DFT results

free-standing wurtzite (P6_3mc) GaN(0001) slab with 3 cation layers, 2×2 surface unit cell (35 Å²) with 3 each of OH⁻ and H⁺ adsorbed on the positive and negative sides, respectively / r²SCAN+rVV10 (remark: not checked against measurements; sensitive to the arrangement of H) / vacuum level difference between the polar faces (positive minus negative) 0.63 eV
unsupported 12-cation-layer (011) slab cleaved from ferroelectric o-Hf0.5Zr0.5O2 (Pca21), Ps along c, interleaved Hf and Zr atomic layers, each surface carrying 3 H2O and the positive one donating 1 H⁺ to the negative one, counts per 37 Å² cell / PBEsol on r²SCAN+rVV10 geometries (remark: not checked against measurements; some molecules are loosely bound and turn easily; sensitive to the arrangement of H) / vacuum level difference between the polar faces (positive minus negative) -0.55 eV
unsupported 5-cation-layer (111) slab cleaved from ferroelectric o-ZrO2 (Pca21), polar axis: c, surface substitution: one O by 2 F, substitutions per face: 4, cell area: 46 Å² / PBEsol on r²SCAN+rVV10 geometries (remark: not checked against measurements) / vacuum level difference between the polar faces (positive minus negative) -0.34 eV
free-standing wurtzite (P6_3mc) AlN(0001) slab with 6 cation layers, 2×2 surface unit cell (33 Å²) with 1 each of OH⁻ and H⁺ adsorbed on the positive and negative sides, respectively / LDA on r²SCAN+rVV10 geometries (remark: not checked against measurements; unsure, as the film's gap is nearly or fully closed in r2SCAN+rVV10; it may have no barrier to the lower form; sensitive to the arrangement of H; only metastable) / vacuum level difference between the polar faces (positive minus negative) -3.32 eV